Computed values

Crystal	Space group	Method	Directionally averaged hole effective mass (harmonic mean) [m0]
BaSrZrTiO6	F-43m	PBE	1.234